crystal	system	functional	remark	result
bare Cu(100)	ordered monolayer of the carboxylic acid C12H24O2 (R-COOH → RCOO* + ½ H2, R = undecyl), 4.51 molecules per nm², 2 per cell	r2SCAN+rVV10 on rev-vdW-DF2 geometries	not checked against measurements	reaction energy per molecule relative to the uncoated surface and gas-phase molecules (negative = favorable) -2.04 eV; Φ_bare 4.65 eV
bare Mo(110)	ordered monolayer of the phosphonic acid C6H6F9O3P (R-PO(OH)2 → RPO3H* + ½ H2, R = 1H,1H,2H,2H-perfluorohexyl), 2.38 molecules per nm², 1 per cell	optB88-vdW on rev-vdW-DF2 geometries	not checked against measurements	reaction energy per molecule relative to the uncoated surface and gas-phase molecules (negative = favorable) -3.46 eV
bare Co(0001)	ordered monolayer of the phosphonic acid C8H19O3P (R-PO(OH)2 → RPO3H* + ½ H2, R = octyl), 3.17 molecules per nm², 1 per cell	r2SCAN+rVV10 on rev-vdW-DF2 geometries	not checked against measurements	reaction energy per molecule relative to the uncoated surface and gas-phase molecules (negative = favorable) -2.34 eV; Φ_bare 5.11 eV
clean α-Al2O3(0001) surface	ordered monolayer of the amine C18H39N (R-NH2 → RNH2*, R = octadecyl), molecular coverage 3.41 nm⁻², 2 per periodic cell	rev-vdW-DF2	not checked against measurements	reaction energy per molecule relative to the uncoated surface and gas-phase molecules (negative = favorable) -3.19 eV; ΔE_rxn per unit area (vs uncoated surface + gas, negative if exothermic) -10.9 eV/nm²
bare monoclinic HfO2(001)	ordered monolayer of the carboxylic acid C12H24O2 (R-COOH → RCOO* + H*, R = undecyl, H* on a surface anion), 2.53 molecules per nm², 2 per cell	optB88-vdW on rev-vdW-DF2 geometries	not checked against measurements; includes a rearrangement of the surface	reaction energy per molecule relative to the uncoated surface and gas-phase molecules (negative = favorable) -3.76 eV
anatase-type TiO2 with a clean exposed (101) plane	ordered monolayer of the phosphonic acid C11H25O3P (R-PO(OH)2 → RPO3H* + H*, R = undecyl, H* on a surface anion), molecular coverage 5.17 nm⁻², 2 per periodic cell	rev-vdW-DF2	not checked against measurements; protons moved, so the layer isn't quite the equation's product	reaction energy per molecule relative to the uncoated surface and gas-phase molecules (negative = favorable) -2.73 eV; ΔE_rxn per unit area (vs uncoated surface + gas, negative if exothermic) -14.1 eV/nm²
bare W(110)	ordered monolayer of the sulfonic acid C8H18O3S (R-SO3H → RSO3* + ½ H2, R = octyl), 3.54 molecules per nm², 1 per cell	rev-vdW-DF2	not checked against measurements	reaction energy per molecule relative to the uncoated surface and gas-phase molecules (negative = favorable) -2.94 eV; ΔE_rxn per unit area (vs uncoated surface + gas, negative if exothermic) -10.4 eV/nm²; Φ_bare 5.11 eV